Computed values

[Boltzmann equation in r2SCAN] Nb8RaO14 (Pbam): relative coherence contribution to the lattice thermal conductivity at 300 K (r2SCAN) = 7.30 %, κph anisotropy ratio (max/min, 300 K, r2SCAN-BTE) = 1.40, worst-direction phonon thermal conductivity kph at 300 K (Boltzmann transport, r2SCAN) = 5.23 W m-1 K-1, mean relative phonon linewidth at 300 K (r2SCAN) = 1.3 %, average lattice thermal conductivity at 300 K from the Boltzmann transport equation with r2SCAN = 6.10 W m-1 K-1
[full matrix elements in PBEsol, on HSE06's bands] spinel CdIn2O4 (Fd-3m): μe from full e–ph matrix elements = 380 cm²/(V s)
[r2SCAN+rVV10] Ca2PbSnTe4 (R-3m): net magnetization = 0.00 μB/atom
[r2SCAN+rVV10] Sb4O5Cl2 (P21/c): maximum phonon frequency ω_max at the Gamma point (no NAC) = 850 cm-1, absolute Raman efficiency of the dominant line in the 120–400 cm⁻¹ window = 564.7 10⁻⁹ per cm and steradian, peak area of the strongest Raman mode in the 120–400 cm⁻¹ region normalized to the area of the entire spectrum = 23 %, total Raman scattering efficiency in the 120–400 cm⁻¹ range (excluding LO modes) = 1637.0 10⁻⁹ per cm and steradian
[r²SCAN] CdCuAgSiTe4(101) slab (I-4): E_surf = 0.32 J/m^2
[r²SCAN] Y4InSe3 (I4/mmm): theoretical band-gap energy = 0.00 eV
[r²SCAN] Cu17Ca2 (R-3m): theoretical band-gap energy = 0.00 eV
[r²SCAN] Al2Y6O (Fm-3m): V/N = 24.3 Å3/atom
[PBEsol] MoSc2 (P4/nmm): net magnetization = 0.00 μB/atom
[r²SCAN] Al2Te2Se (Cc), temperature: 600, carriers: electrons, doping: 19: n-type power factor anisotropy at 600 K (AMSET, best-axis peak over worst-axis value at the same doping) = 3.7, peak n-type ZT at 600 K with an assumed lattice thermal conductivity = 1.02, electron deformation potential = 1.7 eV, high-frequency dielectric constant used as input to AMSET = 6.4
[PBEsol] PdVTi2 (P4/mmm): formation energy from the elements = -0.34 eV atom⁻¹
[HSEsol] ZnNdSbO (P4/nmm) (remark: 4f levels left out): theoretical lowest direct bandgap = 0.80 eV